DFT results

BaSiP2O8 (space group C2/m), Sn-for-P substitution (Sn_P), site fraction 1/8
functional: PBEsol
remark: doubtful: the cell isn't fully relaxed
net spin magnetization integrated over the cell: 0.997 μ_B
highest spin magnetic moment among all atomic sites: 0.231 μ_B

NbPt (space group P4/mmm), neutral O interstitial defect (O_i), 32-atom supercell, Nb-rich conditions
functional: r²SCAN
energy of formation: -1.63 eV

Zr3TiS8, sheet
functional: LDA
ionisation energy: 6.49 eV

CaLa2InO (space group P4/mmm), neutral O vacancy, 30-atom cell
functional: HSE06
electronic density of states near the Fermi level (within about 0.4 eV): 0.426 states/eV per atom

Ti4VPd3 (space group P4/mmm), (110)-oriented surface, thickness t = 10.2 Å
functional: PBEsol
vacuum work function: 4.14 eV

Au5Cu3Sn8 (space group P-3m1), neutral B interstitial defect (B_i), 48-site supercell
functional: HISS
electronic density of states near the Fermi level (within about 0.4 eV): 0.299 states/eV per atom

Ba5Sr2Ca5 (space group C2/m), neutral Ca-on-Ba antisite (next to 2 Ba, 8 Ca and 4 Sr), 36-atom cell
functional: PBEsol
electronic density of states near the Fermi level (within about 0.4 eV): 1.404 states/eV per atom

Co4PdNi (space group Amm2), (110)-oriented surface, thickness t = 6.4 Å
functional: PBEsol
electronic density of states near the Fermi level (within about 0.2 eV): 1.155 states/eV per atom
spin polarization P close to the Fermi level: -70.33 %
highest spin magnetic moment among all atomic sites: 1.921 μ_B